Simulation summary

O vacancy close to the Al$_{0.25}$Ga$_{0.75}$N(0001)/Al$_{2}$O$_{3}$ interface, 0.8 Å inside the a-Al$_{2}$O$_{3}$ layer, measured from interface 1 with the Ga-face (0001) of Al$_{0.25}$Ga$_{0.75}$N
functional: HISS
remark: one site in one model; shallow levels aren't counted; a nearby site is lower; a lower state of another sort isn't counted; a lower structure may be missing
stable charge with the Fermi level at the VBM of Al0.25Ga0.75N: 2 e
stable charge with the Fermi level at the CBM of Al0.25Ga0.75N: 0.00 e

interstitial H near the interface of Si$_{3}$N$_{4}$ with Al$_{0.25}$Ga$_{0.75}$N of either polarity, 5.0 Å into the amorphous Si3N4 from interface 1, the metal face, (0001), of Al0.25Ga0.75N against Si3N4, bonded to 1 N at charge +1, bonded to 1 Si at charge -1
functional: r2SCAN meta-GGA
remark: one site in one model; shallow levels aren't counted; its depth differs with its charge
stable charge with the Fermi level at the VBM of Al0.25Ga0.75N: 1 e
stable charge with the Fermi level at the CBM of Al0.25Ga0.75N: -1 e

an N dangling bond (backed by three Ga) near the interface of SiO2 on the polar faces of Al0.25Ga0.75N, 1.1 Å into the Al0.25Ga0.75N from interface 2, the N face, (000-1), of Al0.25Ga0.75N against SiO2
functional: HISS
remark: one site in one model; shallow levels aren't counted; the defect moves or rebonds away from this site
stable charge with the Fermi level at the VBM of Al0.25Ga0.75N: 1 e
stable charge with the Fermi level at the CBM of Al0.25Ga0.75N: -1 e